Computed values

## Au2CaSi2(100) surface (I4/mmm), 12.9 Å thick film
vdW-DF3-opt2 results
theoretical band gap: 0.00 eV